Formula, Space group, Method, Remark, Density [g/cm^3], experiment
Cu₃NbO₄, "I4̄2m, no. 121", r²SCAN, -, 5.84, -
Ba₂PdAg₃Bi₄, "P4̄m2, no. 115", r2SCAN+rVV10, -, 9.09, -
LaMgAu₂Ga, "I4̄m2, no. 119", r²SCAN, elastically unstable, 9.49, -
Y3Ir2Au, P4/mmm, r²SCAN, -, 11.2, -
MgZn₂Ga₅, "Immm, no. 71", r²SCAN, -, 5.85, -
SrLaFeVO₆, "P1, no. 1", r2SCAN+U, -, 6.01, -
NiNTe, "Immm, no. 71", r2SCAN+rVV10, -, 5.30, -
InGa, Pmmn, r²SCAN, elastically unstable, 6.87, -
BaTa₂O₆, "Pmma, no. 51", r²SCAN, -, 7.78, "BaTa2O6 (hexagonal, P6/mmm): density 7.65 g/cm³ (experimental density)"
Ag2Sb, C2/m, r²SCAN, -, 9.06, -
VCoNiZn, P4mm, r²SCAN, elastically unstable, 8.20, -
SrAgBiF₆, "P4₂nm, no. 102", r²SCAN, -, 5.16, -